DFT results

amorphous Al2O3-HfO2 (36.1 mol% Al2O3, balance HfO2)
functional: r2SCAN+rVV10
remark: a learned potential made the glass
density: 6.66 g/cm³

amorphous Te66As16Ge11Si7
functional: a learned potential
density: 5.122 g/cm³
number density: 29.055 atoms/nm³
mean coordination: 2.612

amorphous La2O3-HfO2-Bi2O3 (35.7 mol% La2O3 and 7.1 mol% Bi2O3, balance HfO2)
functional: r2SCAN+rVV10
remark: a learned potential made the glass
density: 7.66 g/cm³

amorphous Ni73Si27
functional: r2SCAN meta-GGA
remark: a learned potential made the glass; some cells are partly ordered
density: 7.71 g/cm³

amorphous Al0.74Y0.16B0.1O0.61N0.59
functional: r2SCAN+rVV10
remark: a learned potential made the glass
density: 3.414 g/cm³
Young's modulus: 154.259 GPa
mean coordination of the cations: 4.322
mean bond length: 1.933 Å
formation energy: -2.288 eV/atom

amorphous In2O3-SnO2-SiO2 (34.8 mol% SnO2 and 13.6 mol% SiO2, balance In2O3)
functional: r2SCAN+rVV10
remark: a learned potential made the glass
density: 6.47 g/cm³

amorphous In2O3-Ga2O3-GeO2 (27 mol% Ga2O3 and 19.8 mol% GeO2, balance In2O3)
functional: r2SCAN+rVV10
remark: a learned potential made the glass
density: 6.17 g/cm³

amorphous Mg30Sn28In23Si19 oxide
functional: r2SCAN+rVV10
remark: a learned potential made the glass
density: 5.083 g/cm³
Young's modulus: 113.804 GPa
mean coordination of the cations: 5.180
mean bond length: 2.013 Å
formation energy: -2.309 eV/atom

amorphous Al54La31Si15 oxide
functional: r2SCAN+rVV10
remark: a learned potential made the glass
density: 4.19 g/cm³

amorphous Ta2O5-doped HfO2 (7.5 mol% Ta2O5)
functional: r2SCAN+rVV10
remark: a learned potential made the glass
density: 9.299 g/cm³
Young's modulus: 134.622 GPa
mean coordination of the cations: 6.440
mean bond length: 2.096 Å
formation energy: -3.618 eV/atom

amorphous S68Sb32
functional: r2SCAN+rVV10
remark: a learned potential made the glass
density: 3.77 g/cm³

amorphous Fe82P13Zr5
functional: r2SCAN meta-GGA
remark: a learned potential made the glass
density: 7.211 g/cm³
mean coordination: 12.454
mean bond length: 2.611 Å
formation energy: -0.078 eV/atom